Simulation summary

PET-OMAD-S (machine-learned potential) predicts that CdMg5Se6 (No. 157) has an energy of mixing from CdSe and MgSe in the P63mc structure of 2.025 meV/atom. HSE06 gives Cd3MgSe4 (No. 8) (remark: doubtful: it includes the strain energy of another functional's geometry) an energy of mixing from CdSe and MgSe in the P63mc structure of 2.381 meV/atom.